DFT results

Compound; Method; Remark; Refractive index at 1550 nm
amorphous As39Ge8Se46S7; r²SCAN with HSE06's shift; a learned potential made the glass; 2.822
a-Te0.55Se0.23Ge0.22; r²SCAN with HSE06's shift; a learned potential made the glass; 3.642
a-As27Sb32Se14Te27; r²SCAN with HSE06's shift; a learned potential made the glass; 4.587
a-Se0.49Te0.29As0.17Ge0.05; r²SCAN with HSE06's shift; a learned potential made the glass; 3.245
a-Sb0.54Te0.25Se0.14Ge0.07; r²SCAN with HSE06's shift; a learned potential made the glass; 5.266
a-Te0.39Se0.38Ge0.23; r²SCAN with HSE06's shift; a learned potential made the glass; 3.125
a-Se0.53Si0.47; r²SCAN with HSE06's shift; a learned potential made the glass; 2.454
a-Te0.6Ge0.25As0.15; r²SCAN with HSE06's shift; a learned potential made the glass; 4.204
a-Te0.63Si0.37; r²SCAN with HSE06's shift; a learned potential made the glass; 3.007
a-Te0.77Si0.18Ge0.05; r²SCAN with HSE06's shift; a learned potential made the glass; 3.503
amorphous As14Se73Te13; r²SCAN with HSE06's shift; a learned potential made the glass; 3.060
a-Se0.53As0.47; r²SCAN with HSE06's shift; a learned potential made the glass; 2.887